Computed values

Calculations on triclinic C13H10Cl2N2PdS (P-1) with r2SCAN+rVV10 yield an average electron effective mass of 29.00 m_0. Calculations on monoclinic SmLaNI2Br (C2/m) with r2SCAN+rVV10 yield an average electron effective mass of 1.20 m_0. With r2SCAN+rVV10, we obtain for tetragonal Sn2Cs3I2Cl5 (I4/mmm) an average electron effective mass of 0.37 m_0. Calculations on monoclinic MnCuCsCl5 (C2/c) with r2SCAN+U+rVV10 yield an average electron effective mass of 1.90 m_0. With r²SCAN, we obtain for K3Ac2PuO6 (C2/m) an average electron effective mass of 1.10 m_0. With r2SCAN+rVV10, we obtain for monoclinic U2CeRb3S6 (C2/m) an average electron effective mass of 0.38 m_0. Calculations on orthorhombic VSn3Sr4O12 (Fmmm) with r2SCAN+U yield an average electron effective mass of 4.10 m_0. Calculations on cubic CdPbRb2Cl6 (Fm-3m) with r2SCAN+rVV10 yield an average electron effective mass of 0.35 m_0. Calculations on orthorhombic Ba2HOBr (Cmme) with r2SCAN+rVV10 yield an average electron effective mass of 0.78 m_0. In experiments on Nb2O5 (phase not stated), the electron mass is 3 m_e (density-of-states). Calculations on R-niobium(V) oxide with r²SCAN yield an average electron effective mass of 0.72 m_0. Calculations on monoclinic Re2AgKO8 (C2/m) with r²SCAN yield an average electron effective mass of 3.50 m_0. With r²SCAN, we obtain for monoclinic AgZnSe2O8 (C2/m) an average electron effective mass of 3.90 m_0.